Crystal  Space group  Functional  Remark  Result
monoclinic Ga<sub>2</sub>Li<sub>2</sub>SeS<sub>3</sub>  C2  rev-vdW-DF2  -  harmonic average of the effective mass of holes over crystal directions 0.555 m0; LiGaS<sub>2</sub>–LiGaSe<sub>2</sub> mixing energy (I-42d endmembers as reference) 3.510 meV per atom
tetragonal GdTeCl  P4/nmm  WC  doubtful: the gap is so narrow that the bands may be inverted  harmonic average of the effective mass of holes over crystal directions 0.297 m0